Calculated properties

Crystal	System	Theory	Calculated minimum direct energy gap [eV]
tungsten(IV) sulfide	sheet, two monolayers stacked with a 180° twist, sulfur over hollow sites	PBEsol	1.942
InS	sheet	HSE06	2.914